Calculated properties

| crystal | space group | method | remark | alloy formation enthalpy from the P2/m parent compounds PbSnSeTe and PbSnSTe [meV/atom] |
|---|---|---|---|---|
| Pb2Sn2SeSTe2 | P2/m | GAM | doubtful: the cell and its end members may not have kept one structure | 5.618 |